Simulation summary

| Formula | Space group | System | Theory | Remark | Result |
|---|---|---|---|---|---|
| monoclinic CdClI | P2₁/m | - | r²SCAN+D3(BJ) | - | directional harmonic mean hole mass ⟨1/mh*⟩⁻¹ 0.728 m_e |
| K2SrTa2O7 | I4/mmm | - | PBEsol | - | directional harmonic mean hole mass ⟨1/mh*⟩⁻¹ 1.849 m_e |
| rhombohedral Cd₃HgZn₄S₈ | R3m | - | PBEsol | - | directional harmonic mean hole mass ⟨1/mh*⟩⁻¹ 0.416 m_e |
| monoclinic Zn₂GeSn₃O₆ | Cm | - | r2SCAN | - | directional harmonic mean hole mass ⟨1/mh*⟩⁻¹ 1.578 m_e |
| triclinic C₆H₁₄F₂N₂O₁₀Sn₂ | P1̄ | at 2 GPa | r²SCAN+rVV10 | doubtful | directional harmonic mean hole mass ⟨1/mh*⟩⁻¹ 2.068 m_e |
| Sc3InAlN5 | R3m | -0.75% biaxial strain in the (10-10) plane | PBEsol | - | directional harmonic mean hole mass ⟨1/mh*⟩⁻¹ 0.618 m_e; elastic strain energy 1.856 meV atom⁻¹; mean in-plane stress (negative in compression) -3.461 GPa |
| Sb2Se2S | R3m | - | vdW-DF-cx | doubtful: the gap is so narrow that the bands may be inverted | directional harmonic mean hole mass ⟨1/mh*⟩⁻¹ 0.465 m_e |
| monoclinic Al₂GaTe₃ | C2/m | - | r²SCAN+D3(BJ) | - | directional harmonic mean hole mass ⟨1/mh*⟩⁻¹ 0.551 m_e |
| cubic Fr₂TeCl₆ | Fm3̄m | +2.4% biaxial strain in the (110) plane, other dimensions held | PBEsol | doubtful | directional harmonic mean hole mass ⟨1/mh*⟩⁻¹ 2.436 m_e |
| orthorhombic HgS (mercury sulfide) | Pnma | - | r²SCAN+rVV10 | - | directional harmonic mean hole mass ⟨1/mh*⟩⁻¹ 0.750 m_e |
| monoclinic C₄H₅N₂O₃P | P2₁/c | at 3 GPa | HSE06+D3(BJ) | doubtful | directional harmonic mean hole mass ⟨1/mh*⟩⁻¹ 2.587 m_e |
| monoclinic MgZn₃Cd₂S₂Se₄ | Cm | - | PBEsol | - | directional harmonic mean hole mass ⟨1/mh*⟩⁻¹ 0.306 m_e |
| cubic AgBC₄N₄ (silver tetracyanoborate) | P4̄3m | +1.6% uniaxial strain along [001], other dimensions held | HSE06 | doubtful | directional harmonic mean hole mass ⟨1/mh*⟩⁻¹ 5.142 m_e |
| cubic LiLuRhSb | F4̄3m | on the lattice of LiScRhSb | r²SCAN+rVV10 | - | directional harmonic mean hole mass ⟨1/mh*⟩⁻¹ 0.270 m_e |
| orthorhombic CsPo | Pbam | +1% biaxial strain in the (001) plane | PBEsol | - | directional harmonic mean hole mass ⟨1/mh*⟩⁻¹ 0.456 m_e; elastic strain energy 0.394 meV atom⁻¹; mean in-plane stress (negative in compression) 0.184 GPa |
| paraelectric lithium tantalate | - | - | vdW-DF | - | directional harmonic mean hole mass ⟨1/mh*⟩⁻¹ 1.748 m_e |